compound  case  method  remark  Ir 4f7/2 core-electron binding energy (CEBE) from E_F on a scale anchored to one measured line [eV]  XPS chemical shift of Ir 4f7/2 from the substrate component [eV]
pristine Ir(111)  surface Ir atom (bonded to 9 Ir, and to C of the adsorbate; 0.1 Å above the adsorbate-free surface's top heavy atom) beside the adsorbed product of the step InMe3 → InMe2* + Me*, adsorbate coverage of 0.98 per nm²  RPBE ΔSCF on r2SCAN+rVV10 geometries  its lab check passed, but had no case like this; the product may have lower forms  60.50  -0.31